{"formula": "Ba₅Pt₅Zn₂", "sg": "C2/m, #12", "xc": "DFT-r2SCAN", "colour CIELAB (L*)": 71, "colour CIELAB (a*)": 0.00, "colour CIELAB (b*)": 1, "colour CIELAB (C*)": 1}
{"formula": "PdSrZn₂", "sg": "Cmcm, #63", "xc": "DFT-r2SCAN", "colour CIELAB (L*)": 85, "colour CIELAB (a*)": -2, "colour CIELAB (b*)": 12, "colour CIELAB (C*)": 12}
{"formula": "NbPdRh₂", "sg": "P4/mmm, #123", "xc": "DFT-r2SCAN", "colour CIELAB (L*)": 84, "colour CIELAB (a*)": -1, "colour CIELAB (b*)": -1, "colour CIELAB (C*)": 1}
{"formula": "BaLaPd₄", "sg": "F4̄3m, #216", "xc": "DFT-r2SCAN", "colour CIELAB (L*)": 77, "colour CIELAB (a*)": -4, "colour CIELAB (b*)": 4, "colour CIELAB (C*)": 6}
{"formula": "CrFeIr₂", "sg": "P4/mmm, #123", "xc": "DFT-r2SCAN", "colour CIELAB (L*)": 85, "colour CIELAB (a*)": 0.00, "colour CIELAB (b*)": 2, "colour CIELAB (C*)": 2}
{"formula": "AgCuY₄", "sg": "P4/mmm, #123", "xc": "DFT-r2SCAN", "colour CIELAB (L*)": 76, "colour CIELAB (a*)": 1, "colour CIELAB (b*)": 4, "colour CIELAB (C*)": 4}
{"formula": "Ni₂PdPt", "sg": "Cmmm, #65", "xc": "DFT-r2SCAN", "colour CIELAB (L*)": 86, "colour CIELAB (a*)": 0.00, "colour CIELAB (b*)": 4, "colour CIELAB (C*)": 4}
{"formula": "AgIn₃Zr₁₂", "sg": "P4/mmm, #123", "xc": "DFT-r2SCAN", "colour CIELAB (L*)": 80, "colour CIELAB (a*)": 0.00, "colour CIELAB (b*)": 5, "colour CIELAB (C*)": 5}
{"formula": "VMnFeIr", "sg": "F-43m", "xc": "DFT-r2SCAN", "colour CIELAB (L*)": 83, "colour CIELAB (a*)": 4, "colour CIELAB (b*)": -3, "colour CIELAB (C*)": 5}
{"formula": "In₆Sr₂Zn₃", "sg": "P6̄2m, #189", "xc": "DFT-r2SCAN", "colour CIELAB (L*)": 84, "colour CIELAB (a*)": -1, "colour CIELAB (b*)": -3, "colour CIELAB (C*)": 3}
{"formula": "GaPt₂SiSr", "sg": "P4/nmm, #129", "xc": "DFT-r2SCAN", "colour CIELAB (L*)": 85, "colour CIELAB (a*)": -4, "colour CIELAB (b*)": 13, "colour CIELAB (C*)": 14}
{"formula": "ZrNb2AlB8", "sg": "P6/mmm", "xc": "DFT-r2SCAN", "colour CIELAB (L*)": 79, "colour CIELAB (a*)": 3, "colour CIELAB (b*)": 4, "colour CIELAB (C*)": 5}